Task: estimate the DD-PBE0 on HSE06 geometries result for a vacancy–magnesium defect pair (Vac_O–Mg_Al) in θ-aluminum oxide in No. 12 (charge 0, spin 1/2, on the O site with 3 Al at a mean 1.83 Å and the Al site with 6 O at a mean 1.93 Å, about C1 symmetry, nucleus: O with 3 Al at 1.74 to 1.89 Å, 1.74 Å from the atom with the most spin, the lower in isotropic coupling's size of 2 such) (remark: this charge is never the stable one).
Answer: ¹⁷O Fermi contact term -31.7 MHz, A_dip(¹⁷O) (A∥ = A_iso + 2A_dip) -6.18 MHz, quadrupolar coupling constant χ of oxygen-17 4.07 MHz and Voronoi spin population of the atom 0.038 electrons

Task: estimate the DD-PBE0 on HSE06 geometries result for vanadium replacing zirconium in monoclinic zirconium dioxide in No. 14 (charge -1, spin 1, about C1 symmetry, nucleus: O with 2 Zr at 2.03 to 2.11 Å and 1 V at 2.05 Å, 2.05 Å from the atom with the most spin).
Answer: ¹⁷O Fermi contact term 3.49 MHz, A_dip(¹⁷O) (A∥ = A_iso + 2A_dip) 1.30 MHz, quadrupolar coupling constant χ of oxygen-17 -1.96 MHz and Voronoi spin population of the atom 0.025 electrons

Task: estimate the HSE06 hybrid DFT result for a hydrogen–tungsten defect pair (Hᵢ–W_Hf) in monoclinic hafnia (charge -1, spin 1, about C1 symmetry, nucleus: O with 2 Hf at 2.04 to 2.06 Å and 1 W at 2.18 Å, 2.18 Å from the atom with the most spin).
Answer: ¹⁷O Fermi contact term -3.11 MHz, A_dip(¹⁷O) (A∥ = A_iso + 2A_dip) -1.39 MHz, Voronoi spin population of the atom 0.031 electrons, s-orbital spin population in the atom's PAW sphere 0.001 electrons and N_p↑ − N_p↓ in the atom's PAW sphere 0.005 electrons

Q: What does HSE06 hybrid DFT give for a vacancy–titanium defect pair (Vac_O–Ti_Hf) in hafnon (hafnium silicate) (charge +1, spin 1/2, about Cs symmetry, nucleus: O with 1 Si at 1.62 Å, 1 Ti at 2.02 Å and 1 Hf at 2.20 Å, 2.02 Å from the atom with the most spin)?
A: The ¹⁷O Fermi contact term is 6.07 MHz, the A_dip(¹⁷O) (A∥ = A_iso + 2A_dip) is -1.56 MHz, the Voronoi spin population of the atom is 0.015 electrons, the s-orbital spin population in the atom's PAW sphere is -0.001 electrons and the N_p↑ − N_p↓ in the atom's PAW sphere is -0.001 electrons.

Task: estimate the r2SCAN on HSE06 geometries result for an yttrium–phosphorus defect pair (Y_Zr–P_Si) in tetragonal zirconium silicate in No. 141 (charge +1, spin 1/2, about Cs symmetry, nucleus: O with 1 Si at 1.63 Å and 2 Zr at 2.15 to 2.27 Å, 2.72 Å from the atom with the most spin, mean of 2 alike) (remark: in a test radical the isotropic part was over 25% off the all-electron value).
Answer: ¹⁷O Fermi contact term -6.44 MHz and A_dip(¹⁷O) (A∥ = A_iso + 2A_dip) -8.35 MHz

Q: What does PBEsol on HSE06 geometries give for a vacancy–silicon defect pair (Vac_O–Si_La) in A-lanthana (charge 0, spin 1/2, on the O site with 4 La at a mean 2.39 Å, about Cs symmetry, nucleus: O with 1 Si at 1.71 Å and 3 La at 2.57 to 2.68 Å, 4.36 Å from the atom with the most spin, mean of 2 alike) (remark: this charge is never the stable one)?
A: The ¹⁷O Fermi contact term is -1.88 MHz, the A_dip(¹⁷O) (A∥ = A_iso + 2A_dip) is -0.21 MHz, the quadrupolar coupling constant χ of oxygen-17 is -2.74 MHz and the Voronoi spin population of the atom is 0.002 electrons.

Task: estimate the DD-PBE0 on HSE06 geometries result for a hydrogen–silicon defect pair (Hᵢ–Si_Y) in cubic yttria in No. 206 (charge +1, spin 1/2, on the Y site with 6 O at a mean 2.28 Å, about C1 symmetry, nucleus: O with 3 Y at 2.20 Å, 2.9 Å from the atom with the most spin) (remark: this charge is never the stable one).
Answer: ¹⁷O Fermi contact term -20.1 MHz, A_dip(¹⁷O) (A∥ = A_iso + 2A_dip) -4.79 MHz, quadrupolar coupling constant χ of oxygen-17 0.64 MHz and Voronoi spin population of the atom 0.034 electrons

Task: estimate the r2SCAN on HSE06 geometries result for Re on Si's site in alpha-quartz SiO2 in P3221 (charge 0, spin 1/2, about C2 symmetry, nucleus: O with 2 Si at 1.61 Å, 4.25 Å from the atom with the most spin, mean of 2 alike) (remark: in a test radical the isotropic part was over 25% off the all-electron value).
Answer: ¹⁷O Fermi contact term -0.81 MHz and A_dip(¹⁷O) (A∥ = A_iso + 2A_dip) -0.24 MHz

Task: estimate the r2SCAN on HSE06 geometries result for Ag on Hf's site in HfZrO4 in Pc (polar orthorhombic phase, Hf and Zr in alternate (001) planes, charge +1, spin 1, about C1 symmetry, nucleus: O with 2 Hf at 2.09 to 2.13 Å, 1 O at 2.19 Å and 1 Zr at 2.20 Å, 6.3 Å from the atom with the most spin) (remark: a lower, rearranged state exists; in a test radical the isotropic part was over 25% off the all-electron value).
Answer: ¹⁷O Fermi contact term -34.0 MHz and A_dip(¹⁷O) (A∥ = A_iso + 2A_dip) -28.0 MHz

Task: estimate the PBEsol on HSE06 geometries result for Fe on Ga's site next to Zr on Ga's site in beta-Ga2O3 in C2/m (charge +1, spin 5/2, on the Ga site with 6 O at a mean 2.00 Å and the Ga site with 6 O at a mean 2.00 Å, about C1 symmetry, nucleus: O with 2 Ga at 1.84 Å and 1 Fe at 1.96 Å, 1.96 Å from the atom with the most spin).
Answer: ¹⁷O Fermi contact term -16.5 MHz, A_dip(¹⁷O) (A∥ = A_iso + 2A_dip) -1.31 MHz, quadrupolar coupling constant χ of oxygen-17 5.49 MHz and Voronoi spin population of the atom 0.151 electrons

Task: estimate the PBEsol on HSE06 geometries result for F on O's site next to Ti on Mg's site in MgO in Fm-3m (charge 0, spin 3/2, about Cs symmetry, nucleus: O with 6 Mg at 2.09 to 2.14 Å, 4.58 Å from the atom with the most spin, mean of 2 alike).
Answer: ¹⁷O Fermi contact term -4.69 MHz, A_dip(¹⁷O) (A∥ = A_iso + 2A_dip) -0.15 MHz, quadrupolar coupling constant χ of oxygen-17 0.41 MHz and Voronoi spin population of the atom 0.003 electrons

Q: What does DD-PBE0 on HSE06 geometries give for molybdenum replacing tin in tetragonal rutile tin dioxide (charge +1, spin 1/2, about D2h symmetry, nucleus: O with 3 Sn at 2.06 Å, 3.61 Å from the atom with the most spin, mean of 4 alike)?
A: The ¹⁷O Fermi contact term is -0.90 MHz, the A_dip(¹⁷O) (A∥ = A_iso + 2A_dip) is 0.22 MHz, the quadrupolar coupling constant χ of oxygen-17 is 6.68 MHz and the Voronoi spin population of the atom is 0.001 electrons.